Computed values

compound	space group	system	theory	result
magnesium orthogermanate	#74	same cell size and shape as Mg2SiO4	GGA-PBEsol	lowest optical phonon frequency at Γ (imaginary shown as negative) 154.2 cm^-1
CsLaS2	R-3m	on the lattice of CsErS2	SevenNet-0+D3(BJ) (machine-learned potential)	lowest optical phonon frequency at Γ (imaginary shown as negative) 69.63 cm^-1
HfPtO4	#109	-	HSE	lowest optical phonon frequency at Γ (imaginary shown as negative) 94.12 cm^-1
NaAsTe2	R-3m	-	vdW-DF-cx	lowest optical phonon frequency at Γ (imaginary shown as negative) 91.95 cm^-1
tin(II) selenide	#156	same cell size and shape as GeSe	r2SCAN+rVV10	lowest optical phonon frequency at Γ (imaginary shown as negative) 154.9 cm^-1
Zr3AgZn2	#123	-1.6% (001) biaxial strain	PET-MAD-S 1.6 (machine-learned potential)	lowest optical phonon frequency at Γ (imaginary shown as negative) 82.42 cm^-1
Ta2GaB	#160	same cell size and shape as Ta2GaC	r²SCAN	lowest optical phonon frequency at Γ (imaginary shown as negative) 118.0 cm^-1
Ga5N3As2	R3m	+2% biaxial strain in the (10-10) plane	SOGGA	lowest optical phonon frequency at Γ (imaginary shown as negative) 41.60 cm^-1
foordite (tin niobate)	-	uniaxial [100] strain of -2.4%	GGA-PBEsol	lowest optical phonon frequency at Γ (imaginary shown as negative) 65.50 cm^-1; average ε_∞ 7.019; mean long-wavelength refractive index 2.649
BaPb2F6	Immm	-	r²SCAN	lowest optical phonon frequency at Γ (imaginary shown as negative) 42.24 cm^-1; average ε_∞ 2.847; mean long-wavelength refractive index 1.687
Cu2Al	#139	same cell size and shape as Au2Al	vdW-DF3-opt2	lowest optical phonon frequency at Γ (imaginary shown as negative) 73.10 cm^-1
SbB3P2As2	#156	same cell size and shape as AlB3P2As2	GGA-PBEsol	lowest optical phonon frequency at Γ (imaginary shown as negative) -52.09 cm^-1
Sc3VO4Br4	#42	P = 6 GPa	rVV10	lowest optical phonon frequency at Γ (imaginary shown as negative) 52.93 cm^-1
hexagonal graphite (carbon)	-	-	vdW-DF3-opt1	lowest optical phonon frequency at Γ (imaginary shown as negative) 48.30 cm^-1
BaZnGaSn2	#119	-	PET-MAD-S 1.6 (machine-learned potential)	lowest optical phonon frequency at Γ (imaginary shown as negative) 17.66 cm^-1
AgGaCl3Br	P1	-	GGA-PBEsol	lowest optical phonon frequency at Γ (imaginary shown as negative) 25.90 cm^-1; average ε_∞ 3.138; mean long-wavelength refractive index 1.772